We ran LAK on r2SCAN geometries on ZnO (P63mc) with Ce on 2.78% of the Zn sites (1.2×10²¹ cm⁻³) (periodic array of neutral dopants, at the undoped r2SCAN lattice, site symmetry m, no spin-orbit coupling) (remark: not checked against measurements; another form is close in energy, and other methods may prefer it) and found that its mean energy of the lowest majority-spin Ce f level in the conduction band (above the valence band edge) is 2.54 eV, its bottom of the lowest majority-spin Ce f level in the conduction band (above the valence band edge) is 2.45 eV, its top of the lowest majority-spin Ce f level in the conduction band (above the valence band edge) is 2.59 eV, its filling of the lowest majority-spin Ce f level in the conduction band is 99 % and its share on Ce of the lowest majority-spin Ce f level in the conduction band is 89 %.